Simulation summary

1. Y3Cu2PdIn3 (P-62m): HISS bulk modulus B0 85 GPa
2. CoNiB2 (Amm2): hybrid DFT (HSE06) bulk modulus B0 309 GPa